Computed values

* α-cristobalite SiO2(101) surface with 4.9 single silanol groups per nm², surface O atom (bonded to Si, and to Si of the adsorbate; 0.1 Å above the adsorbate-free surface's top heavy atom) beside the adsorbed product of the step O-SiH2(NEt2)* + NH3 → O-SiH2(NH2)* + HNEt2 (earlier: SiH2(NEt2)2 binds at O-H and loses NEt2 as HNEt2), at a coverage of 0.61/nm²: r²SCAN ΔSCF on r²SCAN+rVV10 geometries (remark: its lab check passed, but had no case like this; the product may have lower forms) binding energy E_b of the oxygen 1s level with respect to the vacuum level of the surface without adsorbates (calibrated to one measured line) 538.01 eV, O 1s core-level shift with respect to the substrate line 0.04 eV, O 1s initial-state shift vs. the substrate line -0.09 eV, O 1s final-state shift vs. the substrate line 0.13 eV